Within r2SCAN meta-GGA, the (11-20) surface of Be2Ga3BO8 (R3) is found to have a surface formation energy of 1.21 J/m².

The (10-14) surface of AgNO3 (R3c) was studied in r2SCAN+rVV10 (remark: may be polar), where its surface formation energy equals 0.39 J/m².